Computed values

Q: What does r2SCAN+U give for Sr₄Mn₃O₉ (Imm2, orthorhombic)?
A: The net spin moment is 0.0 μB per atom.

Q: What does r2SCAN meta-GGA give for Mn₂RhGe₂ (Pmma, orthorhombic) (remark: the magnetic order is undecided)?
A: The net spin moment is 0.0 μB per atom.

Q: What does r2SCAN meta-GGA give for CsSn (C2/c)?
A: The net spin moment is 0.0 μB per atom.

Q: What does r2SCAN meta-GGA give for PbBeO₃ (R3̄c, rhombohedral)?
A: The net spin moment is 0.0 μB per atom.

Experiment gives FePd3 (phase not stated) a saturation moment per atom of 1.09 μB (atomically ordered, extrapolated to 0 K and infinite field, magnetic induction).
Task: estimate the GGA-PBE result for FePd3 (P63/mmc).
Answer: net spin moment 1.1 μB per atom

Q: What does r2SCAN+rVV10 give for ZnGaAsTe (Cc, monoclinic)?
A: The net spin moment is 0.0 μB per atom.

Q: What does optB86b-vdW give for AsSeI (R3̄m, rhombohedral)?
A: The net spin moment is 0.0 μB per atom.

Q: What does r2SCAN+rVV10 give for KCaCl₃ (potassium calcium trichloride) (R3c, rhombohedral)?
A: The net spin moment is 0.0 μB per atom.

Q: What does HSE06 hybrid DFT give for Ba2YNbO6 (Fm-3m)?
A: The net spin moment is 0.0 μB per atom.

Task: estimate the DFT-LDA result for Bi2I3Cl3 (C2).
Answer: net spin moment 0.0 μB per atom

Q: What does r2SCAN meta-GGA give for Y₆Fe₉Co₄Sb (I4/mcm, tetragonal) (remark: the magnetic order is undecided)?
A: The net spin moment is 0.0 μB per atom.

Q: What does r2SCAN+D4 give for 2H-tungsten(IV) sulfide (P6₃/mmc, hexagonal)?
A: The net spin moment is 0.0 μB per atom.

Task: estimate the r2SCAN meta-GGA result for CsMnFeF₆ (Imma, orthorhombic).
Answer: net spin moment 0.0 μB per atom

Q: What does r2SCAN meta-GGA give for La₂ThAl₃ (Cmcm, orthorhombic) (remark: the magnetic order is undecided)?
A: The net spin moment is 0.2 μB per atom.

Task: estimate the GGA-PBE result for GdTaWB₆ (P6mm, hexagonal).
Answer: net spin moment 0.8 μB per atom

Task: estimate the r2SCAN meta-GGA result for NbBe₄C₃ (R3̄m, rhombohedral).
Answer: net spin moment 0.0 μB per atom

Q: What does HSE06 hybrid DFT give for Li2Fe4O7 (P21)?
A: The net spin moment is 0.0 μB per atom.

Task: estimate the r2SCAN+rVV10 result for ZnGaAlTe4 (I-4).
Answer: net spin moment 0.0 μB per atom

Task: estimate the r2SCAN meta-GGA result for ZnCrO4 (Fd-3m).
Answer: net spin moment 0.0 μB per atom

Experimentally, CuCr2Se4 (normal spinel, Fd-3m) has a saturation moment per atom of 0.706 μB.
Q: What does r2SCAN+rVV10 give for CuCr₂Se₄ (C2/m, monoclinic)?
A: The net spin moment is 0.8 μB per atom.

Task: estimate the HSE06 hybrid DFT result for ordered Ga₀.₅Al₀.₅N (Pna2₁, orthorhombic).
Answer: net spin moment 0.0 μB per atom

Task: estimate the GGA-PBE result for K₃P (tripotassium phosphide) (P6₃/mmc, hexagonal).
Answer: net spin moment 0.0 μB per atom

Task: estimate the r2SCAN+D4 result for LiAuCl₂ (P6₃/mmc, hexagonal).
Answer: net spin moment 0.0 μB per atom

Task: estimate the r2SCAN+U result for Ni₃Co₄O₉ (Imm2, orthorhombic).
Answer: net spin moment 0.0 μB per atom